Simulation summary

r²SCAN+rVV10 run on CdAg2SiTe3Se (space group Cm) finished: magnetic moment = 0.00 μ_B/atom
r2SCAN run on Rh6Sr2P5 (space group I4/mmm) finished: magnetic moment = 0.00 μ_B/atom
r²SCAN+rVV10 run on Dy2SrO4 (space group Pnma) (remark: 4f moments left out) finished: magnetic moment = 0.00 μ_B/atom
r2SCAN run on CaZn2F6 (space group P-31m) finished: magnetic moment = 0.00 μ_B/atom
r2SCAN run on GaDy3Te2 (space group Immm) (remark: 4f moments left out) finished: magnetic moment = 0.00 μ_B/atom
r2SCAN run on TcMo7 (space group P4/mmm) finished: magnetic moment = 0.00 μ_B/atom
r²SCAN+rVV10 run on CaSbO2Cl (space group Cmcm) finished: magnetic moment = 0.00 μ_B/atom
r²SCAN+rVV10 run on InZn2LiTe4 (space group I-42m) finished: magnetic moment = 0.00 μ_B/atom
r²SCAN+rVV10 run on Zn4Te3S (space group P-43m) finished: magnetic moment = 0.00 μ_B/atom
HSE06 run on lithiotantite (Ta3LiO8) finished: magnetic moment = 0.00 μ_B/atom
r2SCAN run on Al5Sb3Te3 (space group Pmm2) finished: magnetic moment = 0.00 μ_B/atom
r2SCAN run on Mo3ZrN4 (space group Pm-3m) finished: magnetic moment = 0.07 μ_B/atom